First-principles data

Within r²SCAN+rVV10, Co(0001) with Ga in a quarter of its top layer (remark: the added element's arrangement is assumed) is found to have a work function of 4.7 eV.
orthorhombic hafnium monosilicide(011) in Pnma (outer planes as cut: Hf2/Hf2/Si2/Si2 at depths of 0.0/0.8/1.6/2.2 Å, axes: 6.9 × 3.8 × 5.2 Å) was studied in rev-vdW-DF2 (remark: not checked against measurements), where its work function equals 4.1 eV.